r2SCAN gives the point defect Mg_Zn in Ba₄ZnIn₂ (I4/mmm) (substituted fraction x = 1/4) a density of states N(E) averaged over approximately EF ± 0.4 eV of 0.899 states/eV per atom.
BEEF-vdW predicts that Sr₄CaB₃PN₅ (Pm) (two widely spaced dopants) has a density of states N(E) averaged over approximately EF ± 0.4 eV of 0.064 states/eV per atom.